formula	space group	case	functional	result
Nb$_{2}$CSb	No. 166	Ge$_\text{Sb}$, 1 out of 13	optB88-vdW	D(E) averaged from about 0.4 eV below to about 0.4 eV above E$_{F}$ 0.656 states/eV per atom
LaAl2Si2	I4/mmm	-	HISS	D(E) averaged from about 0.4 eV below to about 0.4 eV above E$_{F}$ 0.396 states/eV per atom
intermetallic CaPt$_{4}$Ag	No. 216	Ag$_\text{Pt}^{0}$, supercell of 24 atoms	rev-vdW-DF2	D(E) averaged from about 0.4 eV below to about 0.4 eV above E$_{F}$ 0.554 states/eV per atom
intermetallic PtPdAgAl	No. 99	Pd$_\text{Al}^{0}$, supercell of 32 atoms	HSE06 hybrid DFT	D(E) averaged from about 0.4 eV below to about 0.4 eV above E$_{F}$ 0.213 states/eV per atom
intermetallic Zr$_{3}$Co$_{8}$In	No. 156	Hf$_\text{Zr}$ (next to 12 Co and 4 Zr), 16.7% Hf-doped	r2SCAN meta-GGA	D(E) averaged from about 0.4 eV below to about 0.4 eV above E$_{F}$ 0.974 states/eV per atom; spin polarization near the Fermi level -44.65 %; total magnetization of the cell 18.86 μB; max. atomic spin moment m$_{s}$ 1.548 μB
zirconium palladium silicide ZrPd$_{2}$Si$_{2}$	No. 139	Ge$_\text{Si}$, 1 out of 10	r2SCAN meta-GGA	D(E) averaged from about 0.4 eV below to about 0.4 eV above E$_{F}$ 0.481 states/eV per atom
magnesium iridium oxide MgIr$_{2}$O$_{6}$	No. 136	Va$_\text{Ir}^{0}$, supercell of 36 atoms	vdW-DF-cx	D(E) averaged from about 0.4 eV below to about 0.4 eV above E$_{F}$ 0.503 states/eV per atom
lanthanum cobalt copper carbide La$_{2}$CoCuC	No. 123	Co$_\text{i}^{0}$, supercell of 30 atoms	DFT (PBEsol)	D(E) averaged from about 0.4 eV below to about 0.4 eV above E$_{F}$ 0.601 states/eV per atom